the (112̄0) NiPtO₂ surface (space group R3̄m) (5.7 Å film) was studied in PBEsol+DMFT (remark: not the ground state), where its largest screened d-shell local moment in the paramagnetic phase equals 1.743 μ_B and its largest instantaneous d-shell magnetic moment equals 1.838 μ_B.

CrMoW₂N₄ (space group P6̄2m) was studied in PBEsol+DMFT, where its largest screened d-shell local moment in the paramagnetic phase equals 0.714 μ_B, its largest instantaneous d-shell magnetic moment equals 2.035 μ_B and its ratio of the quasiparticle effective mass to the band mass equals 1.353.

Neutral V_Pd (next to 8 Pd and 4 Ti) in Pd₆MnTi (space group P4/mmm) (32-atom cell) was studied in PBEsol+DMFT, where its largest screened d-shell local moment in the paramagnetic phase equals 4.144 μ_B and its largest instantaneous d-shell magnetic moment equals 4.216 μ_B.

Al₅Cu₂Co₂Ru (space group Amm2) was studied in PBEsol+DMFT, where its largest screened d-shell local moment in the paramagnetic phase equals 0.366 μ_B, its largest instantaneous d-shell magnetic moment equals 1.346 μ_B and its ratio of the quasiparticle effective mass to the band mass equals 1.457.

Within PBEsol+DMFT, MnCu₄Se₄ (space group I4̄2m) is found to have a largest screened d-shell local moment in the paramagnetic phase of 3.779 μ_B and a largest instantaneous d-shell magnetic moment of 3.915 μ_B.

Co₉Fe (space group P6̄m2) was studied in PBEsol+DMFT, where its largest screened d-shell local moment in the paramagnetic phase equals 1.628 μ_B and its largest instantaneous d-shell magnetic moment equals 2.333 μ_B.

Within PBEsol+DMFT, H_O (3-fold site) in NiNaAsO₄ (space group R3̄) (1 in 24) is found to have a largest screened d-shell local moment in the paramagnetic phase of 1.869 μ_B and a largest instantaneous d-shell magnetic moment of 1.904 μ_B.

Within PBEsol+DMFT, neutral V_F (site 3 of 3) in RhAgF₅ (space group C2/c) (28-atom cell) is found to have a largest screened d-shell local moment in the paramagnetic phase of 0.040 μ_B and a largest instantaneous d-shell magnetic moment of 0.888 μ_B.

As_Se (3-fold site) in MnTi₄Se₈ (space group R3̄m) (1 in 16) was studied in PBEsol+DMFT, where its largest screened d-shell local moment in the paramagnetic phase equals 4.287 μ_B and its largest instantaneous d-shell magnetic moment equals 4.352 μ_B.

Fe substituting for Mn in BaMnRhP2 (space group I-4m2) (1 in 5) was studied in PBEsol+DMFT, where its largest screened d-shell local moment in the paramagnetic phase equals 0.571 μ_B and its largest instantaneous d-shell magnetic moment equals 2.073 μ_B.

Ga_Fe in FeLaCN (space group P4/nmm) (1 in 8) was studied in PBEsol+DMFT, where its largest screened d-shell local moment in the paramagnetic phase equals 0.772 μ_B and its largest instantaneous d-shell magnetic moment equals 1.941 μ_B.

Neutral V_Ag in InMnAgTe₃ (space group P1) (36-atom cell) was studied in PBEsol+DMFT, where its largest screened d-shell local moment in the paramagnetic phase equals 4.789 μ_B and its largest instantaneous d-shell magnetic moment equals 4.812 μ_B.